Compound; Symmetry; System; Method; Result
Hf2ZrTiO8; P-42m; +1% biaxial strain in (001), no Poisson relaxation; PBEsol; "average nearest-neighbor distance 2.000 angstrom; minimum first-shell coordination distance d_min of Zr 2.098 angstrom; d_max from Zr to its first coordination shell 2.343 angstrom"
RbPb2F5; I4/mmm; -; r2SCAN+rVV10; θ_D^el 219.4 K
Al3S4; P-43m; -; r2SCAN+D4; atomic volume 19.7 Å³ per atom
rhombohedral UCaO4; -; -; HSE06; "computed minimum vertical band gap 4.170 eV; direction-averaged hole mass m_h (harmonic mean) 1.668 m₀"